DFT results

Calculations on a neutral Al-on-As antisite in Al<sub>2</sub>PAs in R3m (biaxial ε<sub>∥</sub> = +1.2% in (0001) ({111} in cubic indices), 28 atoms/cell, μ<sub>i</sub> from the pure elements) with revPBE (remark: doubtful: it includes the strain energy of another functional's geometry) yield a defect formation energy of 4.00 eV.

With DFT (LDA), we obtain for a neutral vacant Ag site (site 1 of 4) in Ag<sub>4</sub>ClI<sub>3</sub> in P3m1 (32-atom supercell, referenced to the pure elements) (remark: doubtful: it includes the strain energy of another functional's geometry) a defect formation energy of 0.75 eV.

Calculations on a neutral Ge vacancy (4-fold site) in Ge3Si3N8 in Imm2 (28-atom cell, from the pure elements) with DFT-PBEsol (remark: doubtful: it includes the strain energy of another functional's geometry) yield a defect formation energy of 7.78 eV.

Calculations on a neutral vacant B site in boron nitride (BN) in Cmc2<sub>1</sub> (in-plane strain: +1% biaxial, plane: (11-20), cell size: 32 atoms, μ_N at the N-rich limit) with DFT (LDA) (remark: doubtful: it includes the strain energy of another functional's geometry) yield a defect formation energy of 5.36 eV.

Calculations on a neutral vacant Hf site in ZrHfGe<sub>2</sub>S<sub>2</sub> in P4mm (24-atom supercell, referenced to the pure elements) with DFT-PBEsol (remark: doubtful: it includes the strain energy of another functional's geometry) yield a defect formation energy of 3.34 eV.

With MACE-MPA-0 (machine-learned potential), we obtain for a neutral I-on-Cl antisite in Li2ClI in R-3m (28-atom cell, from the pure elements) a defect formation energy of 1.16 eV.

Calculations on a neutral W-on-Mo antisite (site 3 of 3) in Mo<sub>3</sub>WS<sub>8</sub> in Pmm2 (24-atom supercell, referenced to the pure elements) with DFT (LDA) (remark: doubtful: it includes the strain energy of another functional's geometry) yield a defect formation energy of 0.16 eV.

With PET-MAD-S 1.6+D3(BJ) (machine-learned potential), we obtain for a neutral Ga vacancy (4-fold site) in ScGa3C3 in P63/mmc (56-atom cell, from the pure elements) a defect formation energy of 3.67 eV.

With DFT (LDA), we obtain for neutral H at an interstitial site in W<sub>4</sub>GeSi<sub>7</sub> in Amm2 (36-atom supercell, referenced to the pure elements) (remark: doubtful: it includes the strain energy of another functional's geometry) a defect formation energy of 0.96 eV.

With MACE-MPA-0 (machine-learned potential), we obtain for a neutral native N interstitial in CrMo<sub>2</sub>N<sub>3</sub> in P-6m2 (24-atom supercell, referenced to the pure elements) a defect formation energy of 4.34 eV.

Calculations on a neutral vacant W site in tungsten(IV) selenide (WSe<sub>2</sub>) in P6<sub>3</sub>/mmc (in-plane strain: -3% biaxial, plane: (0001), cell size: 24 atoms, μ_Se at the Se-rich limit) with DFT-PBE (remark: doubtful: it includes the strain energy of another functional's geometry) yield a defect formation energy of 2.88 eV.

Calculations on a neutral Cu interstitial in rock-salt TlCl in Fm-3m (32-atom cell, Tl-rich) with PET-OMat-S (machine-learned potential) yield a defect formation energy of 1.50 eV.

With PET-OMat-S (machine-learned potential), we obtain for a neutral vacant Mo site in Mo<sub>2</sub>WC<sub>3</sub> in P-6m2 (24-atom supercell, referenced to the pure elements) a defect formation energy of 5.96 eV.

Calculations on a neutral Te interstitial in Cd3Zn3Se2Te4 in P3m1 (36-atom cell, from the pure elements) with DFT-PBEsol yield a defect formation energy of 1.40 eV.

With MACE-MPA-0 (machine-learned potential), we obtain for a neutral vacant Pb site in Pb<sub>2</sub>SnGe<sub>3</sub> in I-4m2 (30-atom supercell, referenced to the pure elements) a defect formation energy of 0.96 eV.

Calculations on neutral H at an interstitial site in NiTiGe in Pnma (24-atom supercell, referenced to the pure elements) with MACE-MPA-0 (machine-learned potential) yield a defect formation energy of 0.03 eV.

Calculations on the neutral Mo vacancy (site 1 of 2) in Mo2WTaP4 in Amm2, #38 (24-atom supercell, referenced to the pure elements) with DFT-r2SCAN yield a defect formation energy of 2.19 eV.

Calculations on a neutral vacant W site in WNbSe<sub>4</sub> in P-6m2 (24-atom supercell, referenced to the pure elements) with PBE+D3(BJ) yield a defect formation energy of 4.73 eV.

Calculations on a neutral Sn vacancy (site 1 of 2) in Sn3SiO8 in C2/m (36-atom cell, from the pure elements) with DFT-PBEsol (remark: doubtful: it includes the strain energy of another functional's geometry) yield a defect formation energy of 10.06 eV.

Calculations on neutral H at an interstitial site in BST 50/50 (BaSrTi<sub>2</sub>O<sub>6</sub>) in P4mm (30-atom supercell, referenced to the pure elements) with DFT-PBE yield a defect formation energy of 1.16 eV.

With MACE-MPA-0 (machine-learned potential), we obtain for a neutral Cd-on-Sn antisite in SnZnCdO<sub>4</sub> in Imma (28-atom supercell, referenced to the pure elements) a defect formation energy of 3.59 eV.

Calculations on a neutral native Zr interstitial in monoclinic zirconium oxide (24-atom supercell, O-rich conditions) with r²SCAN+D3(BJ)-ATM yield a defect formation energy of 15.67 eV.

Calculations on a neutral Ge-on-Si antisite (site 5 of 5) in GeSi<sub>5</sub>N<sub>8</sub> in Pm (28-atom supercell, referenced to the pure elements) with optB88-vdW (remark: doubtful: it includes the strain energy of another functional's geometry) yield a defect formation energy of 2.96 eV.

With rev-vdW-DF2, we obtain for a neutral Sb-on-As antisite in AlGa<sub>3</sub>AsSb<sub>3</sub> in R3m (32-atom supercell, referenced to the pure elements) (remark: doubtful: it includes the strain energy of another functional's geometry) a defect formation energy of 0.58 eV.

With AM05, we obtain for a neutral O vacancy (next to 1 Ge and 2 Sn) in Sn2GeSiO8 in Cmmm (24-atom cell, from the pure elements) (remark: doubtful: it includes the strain energy of another functional's geometry) a defect formation energy of 3.49 eV.

With DFT-PBE, we obtain for a neutral P-on-B antisite in wurtzite boron monophosphide (36-atom supercell, P-rich conditions) a defect formation energy of 2.95 eV.

Calculations on a neutral Se-on-Pb antisite in PbSn<sub>3</sub>Se<sub>4</sub> in Pm-3m (32-atom supercell, referenced to the pure elements) with DFT-PBEsol (remark: doubtful) yield a defect formation energy of 2.29 eV.

Calculations on a neutral Li interstitial in SiGe in P63mc (32-atom cell, Si-rich) with RPBE (remark: doubtful: it includes the strain energy of another functional's geometry) yield a defect formation energy of 0.55 eV.

With DFT-r2SCAN, we obtain for a neutral Mo-on-W antisite (next to 2 Se, 4 Te and 2 W) in MoW<sub>3</sub>Se<sub>4</sub>Te<sub>4</sub> in Pm (24-atom supercell, referenced to the pure elements) (remark: doubtful: it includes the strain energy of another functional's geometry) a defect formation energy of -0.51 eV.

Calculations on a neutral vacant Al site (next to 3 N) in AlGaNP in P3m1 (36-atom supercell, referenced to the pure elements) with DFT (LDA) (remark: doubtful: it includes the strain energy of another functional's geometry) yield a defect formation energy of 3.57 eV.

Calculations on neutral He at an interstitial site in rhombohedral arsenic (32-atom supercell, referenced to the pure elements) with DFT-r2SCAN (remark: doubtful: it includes the strain energy of another functional's geometry) yield a defect formation energy of 1.54 eV.

With r²SCAN+D3(BJ), we obtain for a neutral vacant Ga site (site 1 of 8) in Ga<sub>8</sub>Se<sub>5</sub>S<sub>3</sub> in P3m1 (48-atom supercell, referenced to the pure elements) a defect formation energy of 3.63 eV.